Task: estimate the r2SCAN+rVV10 result for the etch step *InF + HF(g) → *InF-F + H (on 1 As) (HF splitting its H-F bond; once the site has reacted with 1 HF) on unpassivated In$_{0.5}$Ga$_{0.5}$As(110) surface (1.46 nm² supercell) (remark: the alloy is an ordered stand-in; the saddle covers only a later part of the step).
Answer: In-F distance at the transition state (a bond that the reaction forms) 2.18 Å, scissile F–H bond length in the transition structure 1.38 Å and TS imag. freq. (lower limit) 779 cm⁻¹

Task: estimate the optB88-vdW on rev-vdW-DF2 geometries result for an ordered monolayer of the carboxylic acid C9H18O2 (R-COOH → RCOO* + ½ H2, R = octyl) on unpassivated (001) face of β-Mo$_2$N (Γ = 5.54 molecules nm⁻², 1/cell) (remark: not checked against measurements; r2SCAN+rVV10's magnetism here may be an artefact; the uncoated surface has a lower, rebuilt form).
Answer: SAM formation energy per molecule vs the unfunctionalized surface and gas-phase precursor (negative if exothermic) -3.41 eV

Task: estimate the r2SCAN-D4/SMD//B3LYP-D4 with no outer waters and a literature proton hydration energy result for the aqueous equilibrium [Sn(C2H8NO)(OH)(H2O)3]²⁺ ⇌ [Sn(C2H7NO)(OH)(H2O)]⁺ + 2 H2O + H⁺ (ligand, in any protonation state: ethanolamine) (remark: the same calculation in ωB97M-V/SMD missed its lab check; the method's mean absolute error on like measurements is 4.0 log units).
Answer: pKa value at 25 °C 0.0

Q: What does r2SCAN give for a free-standing [2$\bar{1}$$\bar{1}$0] NW (diameter 1.03 nm) of hexagonal Ti (#194) (14-atom repeat unit) (remark: this method missed its lab check on elements' work functions; magnetic here, unlike the bulk, perhaps spuriously)?
A: The work function is 3.79 eV.

Q: What does LAK on r2SCAN geometries give for an O atom (bonded to 1 In and 3 Zn; 3.04 Å from the defect) at interstitial H (charge +1; as a hydroxyl; nearest metals In at 2.7 Å, In at 2.8 Å, Zn at 2.8 Å, Zn at 2.8 Å and Ga at 3.1 Å) in amorphous In-Ga-Zn-O (In:Ga:Zn = 2:1:3) (remark: such values missed their lab check; a learned potential made the glass; includes a lasting rearrangement of the glass)?
A: The ¹⁷O quadrupolar coupling constant C_Q is 3.00 MHz.

Task: estimate the r2SCAN+rVV10//rev-vdW-DF2 result for the reaction IrO(CH2CHCHCH2)* → IrO* + CH2CHCHCH2* on Ir(100) (remark: the same calculation in rev-vdW-DF2 missed its lab check; the surface itself rearranges; only an estimate, as no saddle converged).
Answer: intrinsic activation energy of the surface step, from the adsorbed reactant 0.95 eV

Task: estimate the HSE06 result for a titanium–carbon defect pair ($\mathrm{Ti_{Si}}$–$\mathrm{C_{i}}$) in 4H-SiC (4H polytype, charge -1, spin 1/2, on the quasi-cubic site of Si, about Cs symmetry, nucleus: Si with 4 C at 1.71 to 1.87 Å, 1.71 Å from the atom with the most spin) (remark: the isotropic part lacks core polarization).
Answer: ²⁹Si isotropic hyperfine coupling constant 25.0 MHz and anisotropic HF interaction constant b for ²⁹Si (defined by A∥ = a + 2b) 0.66 MHz

Task: estimate the LAK on r2SCAN geometries result for a Zn atom (bonded to 5 O; 2.50 Å from the defect) at interstitial H (charge -1; as a hydroxyl; nearest metals Zn at 2.3 Å, Zn at 2.4 Å, Zn at 2.5 Å, Zn at 2.5 Å and Zn at 2.5 Å) in amorphous oxide of In and Zn in the atomic ratio 1:3 (remark: such values missed their lab check; a learned potential made the glass; it may ionize in a larger cell; metals trap two of the electrons, and in HSE06 such forms are almost never as stable as charge +1).
Answer: C_Q (e²qQ/h) of ⁶⁷Zn 19.6 MHz

Q: What does r2SCAN+rVV10 give for the reaction O-Ge(OEt)3* + Se(SiMe3)2 → O-Ge(OEt)2(Se(SiMe3))* + SiMe3(OEt) (ligand swap with a co-reactant; following O-H* + Ge(OEt)4 → O-Ge(OEt)3* + EtOH; the grafted Ge is bonded to one O of the surface) on α-cristobalite SiO2(101) with 4.9 single silanols per nm² (1.63 nm² cell) (remark: so low a frequency is only rough)?
A: The lower bound on the imaginary barrier frequency ω‡ is 85 cm⁻¹.

Q: What does PBE0-D3(BJ) on r2SCAN+rVV10 geometries give for the reaction Si-O + H2S → Si-SH + H-O of one molecule with one Si-O bond in hydrogen-free silicon oxycarbide glass with 9 atomic percent carbon (simulated as Si$_{42}$C$_{10}$O$_{64}$) (a single typical 1.63 Å bond between the attacked Si (bound to 4 O) and the leaving O (bound to 2 Si, bond angle 134°)) (remark: the glass is a bond-switching model)?
A: The calculated electronic gap of the cell at k = 0 before the gas molecule enters is 7.16 eV, the calculated Γ-point electronic gap of the cell in the initial state (molecule in place, not yet reacted) is 5.85 eV, the calculated band gap E$_g$ at Γ for the transition structure is 6.25 eV and the calculated E$_g$ (supercell, Γ, product state) is 6.24 eV.

Q: What does RPBE on r2SCAN geometries give for Bi on C's site in ZrC (Fm-3m) (remark: not checked against measurements)?
A: The defect formation energy of dissolved Bi, carbon chemical potential from diamond, Bi from its bulk is 6.72 eV.

Q: What does G0W0@ωB97X-D3(BJ)//ωB97X-D3(BJ) give for gaseous ClO2 (name: chlorine dioxide) (remark: not checked against measurements)?
A: The binding energy of occupied level 1 counted down from the HOMO, degenerate levels counted once is 10.7 eV, the binding energy of occupied level 2 counted down from the HOMO, degenerate levels counted once is 12.5 eV, the binding energy of occupied level 3 counted down from the HOMO, degenerate levels counted once is 13.0 eV, the binding energy of occupied level 4 counted down from the HOMO, degenerate levels counted once is 13.4 eV, the binding energy of occupied level 5 counted down from the HOMO, degenerate levels counted once is 14.3 eV and the binding energy of occupied level 6 counted down from the HOMO, degenerate levels counted once is 17.4 eV.

Task: estimate the r2SCAN result for an In atom (bonded to 6 O; 3.01 Å from the defect) at interstitial H (charge +1; as a hydroxyl; nearest metals Ga at 2.5 Å, Ga at 2.5 Å, Zn at 2.9 Å, In at 3.0 Å and In at 4.0 Å) in amorphous In-Ga-Zn oxide (In:Ga:Zn = 1:2:1) (remark: not checked against measurements; a learned potential made the glass; includes a lasting rearrangement of the glass; without the cell's charged background, about 0.2 eV higher per unit of positive charge; with the core hole its sign may differ).
Answer: In 1s XPS binding energy shift (initial-state approximation) referenced to the mean of all In sites in the defect-free film 0.13 eV and In 1s BE shift (initial state only, same atom, defective minus pristine) 0.10 eV

Task: estimate the r2SCAN result for Ca/Ta co-substituted Pca2₁ HfO$_2$ (Ca on 3.12% of cation sites, Ta on 6.25% of cation sites) (zero external stress, random alloy modelled by one Hf$_{29}$Ta$_2$CaO$_{64}$ SQS) (remark: not checked against measurements).
Answer: average high-frequency dielectric constant ε$_∞$ 4.74

Task: estimate the HSE06 ΔSCF on r2SCAN+rVV10 geometries result for an O atom (in C2F3O2; bonded to C, and to In of the surface; one of 2 alike) of the adsorbed product of the step OH* + CF3COOH → O2CCF3* + H2O on hydroxylated bixbyite In$_2$O$_3$(111) surface with 3.4 bridging OH groups per nm² (coverage = 0.56/nm2) (remark: its lab check passed, but had no case like this; the product may have lower forms).
Answer: E$_B$(O 1s) (adsorbate-free surface E$_{vac}$ = 0, calibrated to one experimental line) 536.68 eV and O 1s CLS relative to the substrate component 2.85 eV

Task: estimate the rev-vdW-DF2//r2SCAN+rVV10 result for the reaction Al(CH3)3(g) → Al(CH3)2* + CH3* (dissociative adsorption; Al(CH3)2 goes to the N atom and CH3 to the In atom) at two bonded surface atoms (bare In and bare N) on adsorbate-free InN(11$\bar{2}$0) (surface cell area 1.40 nm²) (remark: r2SCAN+rVV10 missed its lab check on barriers; the saddle covers only part of the step; the saddle may be that of another motion).
Answer: activation barrier relative to the adsorbed state 0.37 eV, TS energy vs. separated reactants -1.94 eV and reverse barrier 0.27 eV